First-principles data

Crystal  Case  Functional  Remark  Result
hexagonal 2H-MoSe2 (P63/mmc) with Mo sites 3.12% occupied by Nb (5.0×10²⁰ dopants/cm³)  neutral dopants periodically arranged in the layered bulk, cell fixed to the undoped r2SCAN+rVV10 one, spin-orbit interaction omitted  r²SCAN on r²SCAN+rVV10 geometries  the same calculation in HSE06 missed its lab check  optical m* (undoped host, RBA, same hole density p) 0.997 m_e; ħω_p (unscreened, undoped host in the RBA, equal hole density) 0.835 eV
F-43m SiGe host with bismuth incorporated at 1.56% of the germanium lattice positions (3.7×10²⁰ cm⁻³)  periodically doped ordered alloy, neutral impurities, r2SCAN cell parameters from before doping, excluding SOC  r²SCAN  the same calculation in HSE06 missed its lab check  m*_opt (undoped host, rigid bands, same electron concentration) 0.333 m_e; unscreened intraband plasma energy ħω_p of the dopant-free host with the Fermi level rigidly shifted to the same electron density 1.23 eV
F-43m SiGe host with bismuth incorporated at 3.12% of the silicon lattice positions (7.3×10²⁰ cm⁻³)  periodically doped ordered alloy, neutral impurities, r2SCAN cell parameters from before doping, excluding SOC  LAK on r²SCAN geometries  the same calculation in HSE06 missed its lab check  m*_opt (undoped host, rigid bands, same electron concentration) 0.376 m_e; unscreened intraband plasma energy ħω_p of the dopant-free host with the Fermi level rigidly shifted to the same electron density 1.64 eV
hexagonal MoTe2 (2H, P63/mmc) with 12.5% Nb occupancy of the Mo site (1.6×10²¹ Nb atoms/cm³)  neutral dopants periodically arranged in the layered bulk, cell fixed to the undoped r2SCAN+rVV10 one, spin-orbit interaction omitted  LAK on r²SCAN+rVV10 geometries  the same calculation in HSE06 missed its lab check  optical m* (undoped host, RBA, same hole density p) 1.38 m_e; ħω_p (unscreened, undoped host in the RBA, equal hole density) 1.27 eV
3C-SiC:Al (F-43m, [Al] = 1.8×10²¹ cm⁻³, 3.7% of Si sites)  periodic charge-neutral doping, pristine r2SCAN lattice constants, SOC not included  LAK on r²SCAN geometries  the same calculation in HSE06 missed its lab check  optical m* (undoped host, RBA, same hole density p) 0.715 m_e; ħω_p (unscreened, undoped host in the RBA, equal hole density) 1.86 eV
SiGe (F-43m) with In on 3.7% of the Si sites (8.7×10²⁰ cm⁻³)  ordered alloy, periodic array of neutral dopants, at the undoped r2SCAN lattice, no spin-orbit coupling  HSE06 on r²SCAN geometries  this method missed its lab check  optical m* (undoped host, RBA, same hole density p) 0.329 m_e; ħω_p (unscreened, undoped host in the RBA, equal hole density) 1.91 eV
F-43m SiGe host with bismuth incorporated at 0.926% of the silicon lattice positions (2.2×10²⁰ cm⁻³)  periodically doped ordered alloy, neutral impurities, r2SCAN cell parameters from before doping, excluding SOC  TASK on r²SCAN geometries  the same calculation in HSE06 missed its lab check  m*_opt (undoped host, rigid bands, same electron concentration) 0.306 m_e; unscreened intraband plasma energy ħω_p of the dopant-free host with the Fermi level rigidly shifted to the same electron density 0.988 eV
SiGe (F-43m) with Ga on 3.7% of the Ge sites (8.7×10²⁰ cm⁻³)  ordered alloy, periodic array of neutral dopants, at the undoped r2SCAN lattice, no spin-orbit coupling  HSE06 on r²SCAN geometries  this method missed its lab check  optical m* (undoped host, RBA, same hole density p) 0.329 m_e; ħω_p (unscreened, undoped host in the RBA, equal hole density) 1.91 eV
F-43m SiGe host with antimony incorporated at 1.56% of the silicon lattice positions (3.7×10²⁰ cm⁻³)  periodically doped ordered alloy, neutral impurities, r2SCAN cell parameters from before doping, excluding SOC  TASK on r²SCAN geometries  the same calculation in HSE06 missed its lab check  m*_opt (undoped host, rigid bands, same electron concentration) 0.323 m_e; unscreened intraband plasma energy ħω_p of the dopant-free host with the Fermi level rigidly shifted to the same electron density 1.25 eV
SiGe (F-43m) with a substitutional boron concentration of 1.5×10²¹ cm⁻³ (6.25% of the germanium sublattice)  periodically doped ordered alloy, neutral impurities, r2SCAN cell parameters from before doping, excluding SOC  TASK on r²SCAN geometries  the same calculation in HSE06 missed its lab check  optical m* (undoped host, RBA, same hole density p) 0.321 m_e; ħω_p (unscreened, undoped host in the RBA, equal hole density) 2.51 eV
Si (Fd-3m) with Ga on 1.56% of the Si sites (7.7×10²⁰ cm⁻³)  periodic array of neutral dopants, at the undoped r2SCAN lattice, no spin-orbit coupling  LAK on r²SCAN geometries  the same calculation in HSE06 missed its lab check  optical m* (undoped host, RBA, same hole density p) 0.380 m_e; ħω_p (unscreened, undoped host in the RBA, equal hole density) 1.68 eV
Si3Ge (P-4m2) at a substitutional As doping level of 1.5×10²¹/cm³ (4.17% of Si positions)  ordered alloy, periodic array of neutral dopants, site beside 2 Si and 2 Ge, at the undoped r2SCAN lattice, site symmetry mm2, no spin-orbit coupling  r²SCAN  the same calculation in HSE06 missed its lab check; another form is close in energy, and other methods may prefer it; the sampled k-points may miss some valleys  Drude effective mass of the pure host with as many conduction electrons on a homogeneous positive background 0.461 m_e; intraband plasma frequency of the pure host at equal electron doping with a homogeneous neutralizing background 2.12 eV
F-43m SiGe host with gallium incorporated at 0.926% of the silicon lattice positions (2.2×10²⁰ cm⁻³)  periodically doped ordered alloy, neutral impurities, r2SCAN cell parameters from before doping, excluding SOC  TASK on r²SCAN geometries  the same calculation in HSE06 missed its lab check  optical m* (undoped host, RBA, same hole density p) 0.264 m_e; ħω_p (unscreened, undoped host in the RBA, equal hole density) 1.07 eV
Si (Fd-3m) with Al on 1.85% of the Si sites (9.2×10²⁰ cm⁻³)  periodic array of neutral dopants, at the undoped r2SCAN lattice, no spin-orbit coupling  r²SCAN  the same calculation in HSE06 missed its lab check  optical m* (undoped host, RBA, same hole density p) 0.372 m_e; ħω_p (unscreened, undoped host in the RBA, equal hole density) 1.85 eV
F-43m SiGe host with phosphorus incorporated at 1.56% of the silicon lattice positions (3.7×10²⁰ cm⁻³)  periodically doped ordered alloy, neutral impurities, r2SCAN cell parameters from before doping, excluding SOC  HSE06 on r²SCAN geometries  this method missed its lab check  m*_opt (undoped host, rigid bands, same electron concentration) 0.326 m_e; unscreened intraband plasma energy ħω_p of the dopant-free host with the Fermi level rigidly shifted to the same electron density 1.25 eV
4H-SiC (P63mc) with As on 2.08% of the C sites (1.0×10²¹ cm⁻³)  periodic array of neutral dopants, site beside 4 Si (hexagonal), at the undoped r2SCAN lattice, site symmetry 3m, no spin-orbit coupling  LAK on r²SCAN geometries  the same calculation in HSE06 missed its lab check; another form is close in energy, and other methods may prefer it  m*_opt (undoped host, rigid bands, same electron concentration) 0.443 m_e; unscreened intraband plasma energy ħω_p of the dopant-free host with the Fermi level rigidly shifted to the same electron density 1.77 eV
F-43m SiGe host with thallium incorporated at 3.12% of the germanium lattice positions (7.3×10²⁰ cm⁻³)  periodically doped ordered alloy, neutral impurities, r2SCAN cell parameters from before doping, excluding SOC  TASK on r²SCAN geometries  the same calculation in HSE06 missed its lab check  optical m* (undoped host, RBA, same hole density p) 0.293 m_e; ħω_p (unscreened, undoped host in the RBA, equal hole density) 1.86 eV
Si3Ge (space group P-4m2) in which Al replaces 3.12% of the Ge atoms (3.8×10²⁰ cm⁻³)  periodically doped ordered alloy, neutral impurities, r2SCAN cell parameters from before doping, excluding SOC  LAK on r²SCAN geometries  the same calculation in HSE06 missed its lab check  optical m* (undoped host, RBA, same hole density p) 0.340 m_e; ħω_p (unscreened, undoped host in the RBA, equal hole density) 1.24 eV
hexagonal 2H-WSe2 (P63/mmc) with W sites 3.12% occupied by V (5.0×10²⁰ dopants/cm³)  neutral dopants periodically arranged in the layered bulk, cell fixed to the undoped r2SCAN+rVV10 one, spin-orbit interaction omitted  LAK on r²SCAN+rVV10 geometries  the same calculation in HSE06 missed its lab check  optical m* (undoped host, RBA, same hole density p) 0.837 m_e; ħω_p (unscreened, undoped host in the RBA, equal hole density) 0.911 eV
heavily doped Si (Fd-3m) with B substituting for 0.781% of the host atoms (3.9×10²⁰ cm⁻³)  periodic charge-neutral doping, pristine r2SCAN lattice constants, SOC not included  LAK on r²SCAN geometries  the same calculation in HSE06 missed its lab check  optical m* (undoped host, RBA, same hole density p) 0.360 m_e; ħω_p (unscreened, undoped host in the RBA, equal hole density) 1.22 eV
3C-SiC:P (F-43m, 1.56% of C sites, [P] = 7.6×10²⁰ cm⁻³)  periodic charge-neutral doping, pristine r2SCAN lattice constants, SOC not included  r²SCAN  the same calculation in HSE06 missed its lab check  m*_opt (undoped host, rigid bands, same electron concentration) 0.343 m_e; unscreened intraband plasma energy ħω_p of the dopant-free host with the Fermi level rigidly shifted to the same electron density 1.74 eV
hexagonal 2H-MoTe2 (P63/mmc) with Mo sites 3.12% occupied by Nb (4.1×10²⁰ dopants/cm³)  neutral dopants periodically arranged in the layered bulk, cell fixed to the undoped r2SCAN+rVV10 one, spin-orbit interaction omitted  LAK on r²SCAN+rVV10 geometries  the same calculation in HSE06 missed its lab check  optical m* (undoped host, RBA, same hole density p) 1.14 m_e; ħω_p (unscreened, undoped host in the RBA, equal hole density) 0.700 eV
3C-SiC:Al (F-43m, 1.56% of Si sites, [Al] = 7.6×10²⁰ cm⁻³)  periodic charge-neutral doping, pristine r2SCAN lattice constants, SOC not included  r²SCAN  the same calculation in HSE06 missed its lab check  optical m* (undoped host, RBA, same hole density p) 0.688 m_e; ħω_p (unscreened, undoped host in the RBA, equal hole density) 1.23 eV
3C-SiC:As (F-43m, [As] = 3.0×10²¹ cm⁻³, 6.25% of Si sites)  periodic charge-neutral doping, pristine r2SCAN lattice constants, SOC not included  HSE06 on r²SCAN geometries  this method missed its lab check  m*_opt (undoped host, rigid bands, same electron concentration) 0.402 m_e; unscreened intraband plasma energy ħω_p of the dopant-free host with the Fermi level rigidly shifted to the same electron density 3.22 eV
Si3Ge (space group P-4m2) in which Al replaces 1.56% of the Ge atoms (1.9×10²⁰ cm⁻³)  periodically doped ordered alloy, neutral impurities, r2SCAN cell parameters from before doping, excluding SOC  LAK on r²SCAN geometries  the same calculation in HSE06 missed its lab check  optical m* (undoped host, RBA, same hole density p) 0.328 m_e; ħω_p (unscreened, undoped host in the RBA, equal hole density) 0.890 eV
hexagonal MoS2 (2H, P63/mmc) with 12.5% Nb occupancy of the Mo site (2.3×10²¹ Nb atoms/cm³)  neutral dopants periodically arranged in the layered bulk, cell fixed to the undoped r2SCAN+rVV10 one, spin-orbit interaction omitted  r²SCAN on r²SCAN+rVV10 geometries  the same calculation in HSE06 missed its lab check  optical m* (undoped host, RBA, same hole density p) 0.963 m_e; ħω_p (unscreened, undoped host in the RBA, equal hole density) 1.82 eV
Si3Ge (space group P-4m2) in which As replaces 1.56% of the Ge atoms (1.9×10²⁰ cm⁻³)  periodically doped ordered alloy, neutral impurities, r2SCAN cell parameters from before doping, excluding SOC  TASK on r²SCAN geometries  the same calculation in HSE06 missed its lab check; the sampled k-points may miss some valleys  Drude effective mass of the pure host with as many conduction electrons on a homogeneous positive background 0.445 m_e; intraband plasma frequency of the pure host at equal electron doping with a homogeneous neutralizing background 0.764 eV
2H-WSe2 (P63/mmc) with As on 2.08% of the Se sites (6.7×10²⁰ cm⁻³)  bulk layered crystal, periodic array of neutral dopants, at the undoped r2SCAN+rVV10 lattice, no spin-orbit coupling  r²SCAN on r²SCAN+rVV10 geometries  the same calculation in HSE06 missed its lab check  optical m* (undoped host, RBA, same hole density p) 0.858 m_e; ħω_p (unscreened, undoped host in the RBA, equal hole density) 1.04 eV
Si3Ge (P-4m2) at a substitutional Sb doping level of 1.5×10²¹/cm³ (12.5% of Ge positions)  periodically doped ordered alloy, neutral impurities, r2SCAN cell parameters from before doping, excluding SOC  r²SCAN  the same calculation in HSE06 missed its lab check  m*_opt (undoped host, rigid bands, same electron concentration) 0.461 m_e; unscreened intraband plasma energy ħω_p of the dopant-free host with the Fermi level rigidly shifted to the same electron density 2.12 eV
hexagonal 2H-MoS2 (P63/mmc) with S sites 2.08% occupied by As (7.7×10²⁰ dopants/cm³)  neutral dopants periodically arranged in the layered bulk, cell fixed to the undoped r2SCAN+rVV10 one, spin-orbit interaction omitted  TASK on r²SCAN+rVV10 geometries  the same calculation in HSE06 missed its lab check  optical m* (undoped host, RBA, same hole density p) 0.821 m_e; ħω_p (unscreened, undoped host in the RBA, equal hole density) 1.14 eV
4H polytype of SiC (P6₃mc) with bismuth substituted for 6.25% of its silicon atoms (3.0×10²¹ dopants per cm³)  charge-neutral periodic doping, quasicubic site bonded to 4 carbon atoms, cell fixed to the undoped r2SCAN lattice, dopant site symmetry 3m, no spin-orbit interaction  HSE06 on r²SCAN geometries  this method missed its lab check; another form is close in energy, and other methods may prefer it  m*_opt (undoped host, rigid bands, same electron concentration) 0.497 m_e; unscreened intraband plasma energy ħω_p of the dopant-free host with the Fermi level rigidly shifted to the same electron density 2.90 eV
4H-SiC:N (P63mc, 1.56% of C sites, [N] = 7.6×10²⁰ cm⁻³)  charge-neutral periodic doping, quasicubic site bonded to 4 silicon atoms, cell fixed to the undoped r2SCAN lattice, dopant site symmetry 3m, no spin-orbit interaction  r²SCAN  the same calculation in HSE06 missed its lab check; another form is close in energy, and other methods may prefer it  m*_opt (undoped host, rigid bands, same electron concentration) 0.420 m_e; unscreened intraband plasma energy ħω_p of the dopant-free host with the Fermi level rigidly shifted to the same electron density 1.57 eV